- GdTa7O19 (space group P-6c2): DFT-HSE06 calculated E_gap 4.80 eV